CoH(PF3)4* → Co(PF3)4* + H* on I-precovered Co/Si-terminated CoSi(100) (3.8 I/nm²), 1.56 nm² cell by harmonic transition-state theory on optB88-vdW//rev-vdW-DF2 (remark: the same calculation in rev-vdW-DF2 missed its lab check on clean surfaces' barriers; the search may have missed a lower arrangement of the layer; may be too fast, as any rise to the separated fragments isn't counted) => log10 of the forward rate coefficient in s⁻¹ at 200 °C 5.4, log10 of the forward rate coefficient in s⁻¹ at 300 °C 6.6, log10 of the forward rate coefficient in s⁻¹ at 400 °C 7.4